{"compound": "HfNi₂Si₂", "space_group": "I4/mmm, no. 139", "system": "substitutional zinc on the silicon site (Zn_Si), sublattice concentration 1/10", "method": "PET-MAD-S 1.6 (machine-learned potential)", "substitution energy [eV]": 1.4}
{"compound": "Ag5Cu3", "space_group": "P4mm", "system": "Fe substituting for Cu (site 1 of 3), 1 in 12", "method": "DFT-PBEsol", "substitution energy [eV]": 0.9}
{"compound": "C15 ZrCo₂", "system": "substitutional hafnium on the zirconium site (Hf_Zr), sublattice concentration 1/8", "method": "DFT-r2SCAN", "substitution energy [eV]": -0.1}
{"compound": "cesium sodium iron chloride", "space_group": "I4/mmm, no. 139", "system": "substitutional selenium on the chlorine site (Se_Cl), sublattice concentration 1/18", "method": "DFT-PBEsol", "substitution energy [eV]": 2.2}
{"compound": "Zr₂Ni₁₂Si₇", "space_group": "P-3, no. 147", "system": "substitutional gallium on the silicon site (Ga_Si) (6-fold site), sublattice concentration 1/14", "method": "r2SCAN-L", "remark": "doubtful: it includes the strain energy of another functional's geometry", "substitution energy [eV]": 0.1}
{"compound": "Sc₄S₃", "space_group": "Cmmm, no. 65", "system": "substitutional tellurium on the sulfur site (Te_S) (site 1 of 2), sublattice concentration 1/12", "method": "DFT-PBEsol", "substitution energy [eV]": 2.4}
{"compound": "hexagonal Sb2Te", "space_group": "P-3m1", "system": "Lu substitutional on Sb (site 1 of 3), 1 of 24 replaced", "method": "rev-vdW-DF2", "substitution energy [eV]": -1.0}
{"compound": "Sc3ZnO", "space_group": "P63/m", "system": "N substituting for O, 1 in 6", "method": "DFT-r2SCAN", "substitution energy [eV]": 2.2}
{"compound": "Ti₃Sn", "space_group": "Pm-3m, no. 221", "system": "substitutional germanium on the tin site (Ge_Sn), sublattice concentration 1/8", "method": "PET-MAD-S 1.6 (machine-learned potential)", "substitution energy [eV]": -0.5}
{"compound": "Ca₆AuZn₅", "space_group": "C2/m, no. 12", "system": "substitutional indium on the zinc site (In_Zn) (next to 8 Ca), sublattice concentration 1/15", "method": "vdW-DF-cx", "remark": "doubtful: it includes the strain energy of another functional's geometry", "substitution energy [eV]": -0.8}
{"compound": "tetragonal palladium sulfide", "system": "substitutional nickel on the palladium site (Ni_Pd) (site 3 of 3), sublattice concentration 1/16", "method": "r2SCAN+rVV10", "substitution energy [eV]": 0.2}
{"compound": "HfTeH₂", "space_group": "R3m, no. 160", "system": "substitutional antimony on the tellurium site (Sb_Te), sublattice concentration 1/16", "method": "SevenNet-0 (machine-learned potential)", "substitution energy [eV]": 0.4}